{"compound": "glassy InGaZnO₄", "system": "O atom (bonded to 2 In and 1 Ga; 3.98 Å from the defect) at an O vacancy (charge 0; the missing O was bonded to 1 In, 1 Ga and 2 Zn; nearest metals In at 1.7 Å, Ga at 1.7 Å, Zn at 2.4 Å, Zn at 2.8 Å and In at 3.6 Å)", "method": "r2SCAN", "remark": "not checked against measurements; a learned potential made the glass; with the core hole its sign may differ", "initial-state contribution to the O 1s binding energy shift from the average over O atoms in the defect-free film [eV]": -0.23, "initial-state O 1s core-level shift (CLS) from the same atom's binding energy in the pristine structure [eV]": -0.23}